Simulation summary

The reaction O-[C3H9Si]* + Ru(EtCp)(dmpd) → O-Ru(EtCp)* + [C3H9Si]dmpd (Ru(EtCp)(dmpd) = (2,4-dimethylpentadienyl)(ethylcyclopentadienyl)ruthenium) at a full inhibitor layer of (dimethylamino)trimethylsilane (bound by SiMe3(NMe2) + H* → SiC3H9* + C2H7N; 2.8 per nm²) on non-crystalline SiO$_2$ with 4.1 surface OH groups per square nanometer (at a gas pressure of 10 Pa, in a 1.45 nm² simulation cell) was studied in transition-state theory on optB88-vdW//r2SCAN+rVV10 (remark: not checked against measurements; from a constrained structure, not a true saddle; one patch of a glass that a learned potential made; the final products' energy is unknown; the slab has a lower form; with estimated vibrations), where its log10 of the net turnover frequency in s⁻¹ at 150 °C, neglecting competing reactions equals -39.8, its log10 of the net turnover frequency in s⁻¹ at 250 °C, neglecting competing reactions equals -32.5 and its log10 of the net turnover frequency in s⁻¹ at 350 °C, neglecting competing reactions equals -27.5.
Within transition-state theory on rev-vdW-DF2//r2SCAN+rVV10, the reaction O-H* + Hf(NMe2)4 → O-Hf(NMe2)3* + HNMe2 (with further changes of bonds; Hf(NMe2)4 = tetrakis(dimethylamido)hafnium) on model native oxide of W: a-WO$_3$, 4.1 OH nm⁻² (at a gas pressure of 10 Pa, in a 1.46 nm² simulation cell) (remark: this method missed its lab check on sticking probabilities; an upper limit; from a constrained structure, not a true saddle; includes a surface proton's move; one patch of a glass that a learned potential made; other bonds change too; with estimated vibrations) is found to have a log10 of the net turnover frequency in s⁻¹ at 150 °C, neglecting competing reactions of 3.6, a log10 of the net turnover frequency in s⁻¹ at 250 °C, neglecting competing reactions of 2.2, a log10 of the net turnover frequency in s⁻¹ at 350 °C, neglecting competing reactions of 0.9 and a log10 of the net turnover frequency in s⁻¹ at 450 °C, neglecting competing reactions of 0.1.
Within transition-state theory on ωB97M-V//r2SCAN+rVV10, the reaction N-H* + Ru(tmm)(CO)3 → N-Ru(CO)3(tmm·H)* (Ru(tmm)(CO)3 = tricarbonyl(trimethylenemethane)ruthenium) at a full inhibitor layer of acetylacetone (enol) (bound by Hacac + NH2* → C5H7O2* + NH3; 3.4 per nm²), less one molecule per cell, on NH$_2$/NH-terminated amorphous Si$_3$N$_4$ (4.3 NH$_2$/nm², 4.3 NH/nm²) (at a gas pressure of 10 Pa, in a 1.16 nm² simulation cell) (remark: not checked against measurements; its edge-sharing tetrahedra may be unusually reactive; one patch of a glass that a learned potential made; other bonds change too; the product can fall back, so it assumes a further step that takes 1 s; the slab has a lower form; with estimated vibrations) is found to have a log10 of the net turnover frequency in s⁻¹ at 150 °C, neglecting competing reactions of -28.7, a log10 of the net turnover frequency in s⁻¹ at 250 °C, neglecting competing reactions of -23.4 and a log10 of the net turnover frequency in s⁻¹ at 350 °C, neglecting competing reactions of -21.0.
The reaction [C2F3O2]* + Ru(EtCp)2 → EtCp* + [C2F3O2]Ru(EtCp)* (Ru(EtCp)2 = bis(ethylcyclopentadienyl)ruthenium) at a full inhibitor layer of CF3COOH (bound by CF3COOH → C2O2F3* + ½ H2; 5.6 per nm²), less one molecule per cell, on bare TiN(100) (1.78 nm² cell, gas at 10 Pa) was studied in transition-state theory on r2SCAN+rVV10 (remark: not checked against measurements; a lower path may exist; from a constrained structure, not a true saddle; the final products' energy is unknown; with estimated vibrations), where its log10 of the net turnover frequency in s⁻¹ at 150 °C, neglecting competing reactions equals -52.0, its log10 of the net turnover frequency in s⁻¹ at 250 °C, neglecting competing reactions equals -42.2 and its log10 of the net turnover frequency in s⁻¹ at 350 °C, neglecting competing reactions equals -35.6.
The reaction [I]* + HfCl4 → Cl* + [I]HfCl3 at a full inhibitor layer of iodoethane (bound by EtI → C2H5* + I*; 2.7 per nm²) on bare Cu(111) slab (at a gas pressure of 10 Pa, in a 1.48 nm² simulation cell) was studied in transition-state theory on r2SCAN+rVV10 (remark: not checked against measurements; from a constrained structure, not a true saddle; the products lie above the transition state; the top may be a constrained point on the way into the layer; with estimated vibrations), where its log10 of the net turnover frequency in s⁻¹ at 150 °C, neglecting competing reactions equals -7.3, its log10 of the net turnover frequency in s⁻¹ at 250 °C, neglecting competing reactions equals -5.0 and its log10 of the net turnover frequency in s⁻¹ at 350 °C, neglecting competing reactions equals -3.5.
The reaction Mo(MeCp)(CO)2(NO) → O* + C8H7MoNO2* (Mo(MeCp)(CO)2(NO) = dicarbonyl(methylcyclopentadienyl)(nitrosyl)molybdenum) at a full inhibitor layer of acetylacetone (enol) (bound by Hacac → C5H7O2* + ½ H2; 3.3 per nm²) on bare Mo(110) slab (at a gas pressure of 10 Pa, in a 1.54 nm² simulation cell) was studied in transition-state theory on optB88-vdW//r2SCAN+rVV10 (remark: not checked against measurements; a higher saddle may lie on the way; a spectator ligand has slipped on or left its metal; the inhibitors move aside, over an unknown barrier; with estimated vibrations), where its log10 of the net turnover frequency in s⁻¹ at 150 °C, neglecting competing reactions equals -23.9, its log10 of the net turnover frequency in s⁻¹ at 250 °C, neglecting competing reactions equals -20.2 and its log10 of the net turnover frequency in s⁻¹ at 350 °C, neglecting competing reactions equals -17.7.
Within transition-state theory on r2SCAN+rVV10, the reaction Mo(CO)6 → Mo(CO)5* + CO at a full inhibitor layer of benzotriazole (bound by benzotriazole + OH* → C6H4N3* + H2O; 3.6 per nm²) on non-crystalline Al$_2$O$_3$ with 7.2 surface OH groups per square nanometer (at a gas pressure of 10 Pa, in a 1.11 nm² simulation cell) (remark: not checked against measurements; from a constrained structure, not a true saddle; one patch of a glass that a learned potential made; the final products' energy is unknown; the slab has a lower form; with estimated vibrations) is found to have a log10 of the net turnover frequency in s⁻¹ at 150 °C, neglecting competing reactions of -63.4, a log10 of the net turnover frequency in s⁻¹ at 250 °C, neglecting competing reactions of -51.4 and a log10 of the net turnover frequency in s⁻¹ at 350 °C, neglecting competing reactions of -43.2.
The reaction RuO4 → RuO3* + O* at a full inhibitor layer of CF3COOH (bound by CF3COOH → C2O2F3* + ½ H2; 6.3 per nm²), less one molecule per cell, on bare Ru(0001) slab (at a gas pressure of 10 Pa, in a 1.57 nm² simulation cell) was studied in transition-state theory on optB88-vdW//r2SCAN+rVV10 (remark: not checked against measurements; from a constrained structure, not a true saddle; the inhibitors move aside, over an unknown barrier; the rate leaves out the wait in a deeper state, so may be far too fast; the top may be a constrained point on the way into the layer; with estimated vibrations), where its log10 of the net turnover frequency in s⁻¹ at 150 °C, neglecting competing reactions equals -8.1, its log10 of the net turnover frequency in s⁻¹ at 250 °C, neglecting competing reactions equals -6.4 and its log10 of the net turnover frequency in s⁻¹ at 350 °C, neglecting competing reactions equals -5.3.
Within transition-state theory on optB88-vdW//r2SCAN+rVV10, the reaction BuNH2 → C4H10N* + H* (by C-H scission; BuNH2 = butylamine) on bare W(110) (1.13 nm² cell, gas at 10 Pa) (remark: r2SCAN+rVV10 missed its lab check on sticking probabilities; assumes that the H is carried off) is found to have a log10 of the net turnover frequency in s⁻¹ at 150 °C, neglecting competing reactions of 4.5, a log10 of the net turnover frequency in s⁻¹ at 250 °C, neglecting competing reactions of 4.4, a log10 of the net turnover frequency in s⁻¹ at 350 °C, neglecting competing reactions of 4.4 and a log10 of the net turnover frequency in s⁻¹ at 450 °C, neglecting competing reactions of 4.3.
The reaction C3H9Si* + H2 → C3H10Si + H* at a full inhibitor layer of (dimethylamino)trimethylsilane (bound by SiMe3(NMe2) + H* → SiC3H9* + C2H7N; 3.4 per nm²) on non-crystalline TiO$_2$ with 4.1 surface OH groups per square nanometer (at a gas pressure of 10 Pa, in a 1.46 nm² simulation cell) was studied in transition-state theory on ωB97M-V//r2SCAN+rVV10 (remark: r2SCAN+rVV10 missed its lab check on layers' densities and losses; one patch of a glass that a learned potential made; with estimated vibrations), where its log10 of the net turnover frequency in s⁻¹ at 150 °C, neglecting competing reactions equals -25.2, its log10 of the net turnover frequency in s⁻¹ at 250 °C, neglecting competing reactions equals -19.9, its log10 of the net turnover frequency in s⁻¹ at 350 °C, neglecting competing reactions equals -16.3 and its log10 of the net turnover frequency in s⁻¹ at 450 °C, neglecting competing reactions equals -13.7.
Within transition-state theory on HSE06-D3(BJ)//r2SCAN+rVV10, the reaction PhPO3H2 → C6H6O3P* + H* (by O-H scission; PhPO3H2 = phenylphosphonic acid) on non-crystalline HfO$_2$ with 6.7 surface OH groups per square nanometer (at a gas pressure of 10 Pa, in a 1.19 nm² simulation cell) (remark: r2SCAN+rVV10 missed its lab check on sticking probabilities; no saddle was found; one patch of a glass that a learned potential made; the product can fall back, so it assumes a further step that takes 1 s) is found to have a log10 of the net turnover frequency in s⁻¹ at 150 °C, neglecting competing reactions of 4.3, a log10 of the net turnover frequency in s⁻¹ at 250 °C, neglecting competing reactions of 4.3, a log10 of the net turnover frequency in s⁻¹ at 350 °C, neglecting competing reactions of 4.1 and a log10 of the net turnover frequency in s⁻¹ at 450 °C, neglecting competing reactions of 1.8.
Within transition-state theory on rev-vdW-DF2//r2SCAN+rVV10, the reaction O-H* + Zr(NMe2)4 → O-Zr(NMe2)3* + HNMe2 (Zr(NMe2)4 = tetrakis(dimethylamido)zirconium) at a full inhibitor layer of bis(dimethylamino)dimethylsilane (bound by SiMe2(NMe2)2 + H* → SiC4H12N* + C2H7N; 2.3 per nm²) on hydroxylated m-ZrO$_2$($\bar{1}$11) with 4.5 × 10¹⁴ bridging OH/cm² (at a gas pressure of 10 Pa, in a 1.33 nm² simulation cell) (remark: not checked against measurements; from a constrained structure, not a true saddle; the final products' energy is unknown; the reference layer relaxed to a lower form; with estimated vibrations) is found to have a log10 of the net turnover frequency in s⁻¹ at 150 °C, neglecting competing reactions of -66.2, a log10 of the net turnover frequency in s⁻¹ at 250 °C, neglecting competing reactions of -55.1 and a log10 of the net turnover frequency in s⁻¹ at 350 °C, neglecting competing reactions of -47.6.